compound  symmetry  method  result  experimental value
hexagonal Zr2Se  P63/mmc  r²SCAN  density 6.60 g/cm3; decomposition energy (negative if stable) 41 meV/atom; atomisation energy per atom 5.65 eV/atom; DOS at E_F 0.47 per eV per atom  -
monoclinic Fe7Al3  C2/m  r2SCAN+rVV10  density 6.42 g/cm3; decomposition energy (negative if stable) 36 meV/atom; atomisation energy per atom 4.74 eV/atom; DOS at E_F 0.41 per eV per atom  -
orthorhombic Bi24Nb2O41  P222  PBEsol  density 8.99 g/cm3; decomposition energy (negative if stable) 29 meV/atom  -
beta-PbO2  P42/mnm  r²SCAN  density 9.39 g/cm3; decomposition energy (negative if stable) -45 meV/atom; atomisation energy per atom 3.80 eV/atom; DOS at E_F 0.04 per eV per atom  density = 9.375 g/cm³ (β, single crystal), cohesive energy = 232.3 kcal/mol (rutile)
orthorhombic MgPd2In3  Cmcm  r²SCAN  density 7.76 g/cm3; decomposition energy (negative if stable) 18 meV/atom; atomisation energy per atom 3.36 eV/atom; DOS at E_F 0.22 per eV per atom  -
pyrite-type GeN2  -  r²SCAN  density 6.53 g/cm3; decomposition energy (negative if stable) 325 meV/atom; atomisation energy per atom 4.29 eV/atom  -
Mg2TeO5  C2/c  r²SCAN  density 4.80 g/cm3; decomposition energy (negative if stable) 10 meV/atom; atomisation energy per atom 4.60 eV/atom  -
cubic Ti4Zn2O  Fd-3m  r²SCAN  density 5.84 g/cm3; decomposition energy (negative if stable) 37 meV/atom; atomisation energy per atom 4.47 eV/atom; DOS at E_F 0.52 per eV per atom  -
Heusler Rh2MnPb  -  r²SCAN  density 12.07 g/cm3; decomposition energy (negative if stable) 5 meV/atom; atomisation energy per atom 4.50 eV/atom; DOS at E_F 0.32 per eV per atom  -
Fe7Ga3  C2/m  r²SCAN  density 8.06 g/cm3; decomposition energy (negative if stable) 18 meV/atom; atomisation energy per atom 4.22 eV/atom; DOS at E_F 0.42 per eV per atom  -
Fe4CoAl5  P4/mmm  r²SCAN  density 5.63 g/cm3; decomposition energy (negative if stable) 15 meV/atom; atomisation energy per atom 4.42 eV/atom; DOS at E_F 0.22 per eV per atom  -
monoclinic NiAu2GeO4  P2/m  r2SCAN+U  density 10.26 g/cm3; decomposition energy (negative if stable) 22 meV/atom  -
monoclinic Pr2Cu7Al3  P2/m  r²SCAN  density 6.91 g/cm3; decomposition energy (negative if stable) -1 meV/atom; DOS at E_F 0.43 per eV per atom  -
triclinic Li3AlMo2O6(AsO4)2  P-1  r²SCAN  density 4.16 g/cm3; decomposition energy (negative if stable) 2 meV/atom; atomisation energy per atom 5.06 eV/atom  -
CeNiIn  P-62m  r²SCAN  density 8.23 g/cm3; decomposition energy (negative if stable) -4 meV/atom; atomisation energy per atom 4.16 eV/atom; DOS at E_F 1.23 per eV per atom  -
Ba2PtGe3  P6/mmm  r²SCAN  density 7.00 g/cm3; decomposition energy (negative if stable) 15 meV/atom; atomisation energy per atom 4.38 eV/atom; DOS at E_F 0.40 per eV per atom  -